Simulation summary

According to PBEsol on r²SCAN geometries, one impact of a neutral 50 eV Ar atom on hydroxylated monoclinic HfO2(-111), with 2.3 terminal OH, 2.3 bridging OH and 2.3 H2O per nm² (incident along the normal, aimed at a point 0.1 Å from the highest Hf atom, on a line that passes 1.78 Å from O 1.0 Å below the top and 0.10 Å from Hf 2.1 Å below the top, slab at 0 K, at the moment of the greatest force on the projectile) (remark: not checked against measurements; the pseudopotentials make the closest collision's repulsion too high; one trajectory, not a mean) has a potential energy (relative to the slab at rest and the projectile far away) of 39.43 eV.
At the r²SCAN+rVV10 on r²SCAN geometries level, one impact of a neutral 50 eV Ar atom on Si(100)-(2×1):H with one H per dimer Si atom (θi = 0°, aim point 0.1 Å off the centre of the largest gap between the top atoms, impact parameters 1.91 Å to Si (1.2 Å below the top) and 0.15 Å to Si (2.5 Å below the top), T = 0 K, at the instant of maximum force on the projectile) (remark: not checked against measurements; one trajectory, not a mean) shows a potential energy (relative to the slab at rest and the projectile far away) of 24.15 eV.
According to PBEsol on r²SCAN geometries, one impact of a neutral 5 eV O atom on clean TiN(100) surface (0 K slab, normal-incidence trajectory whose line lies 1.08 Å from N at the top and 1.12 Å from Ti 0.2 Å under the top, taken at the projectile's force maximum) (remark: not checked against measurements; one trajectory, not a mean) has a potential energy (relative to the slab at rest and the projectile far away) of 1.10 eV.